{"formula": "Pb₄S₂TeSe", "case": "atomically thin sheet", "xc": "GGA-PBEsol", "ΔE_f [eV per atom]": -0.36}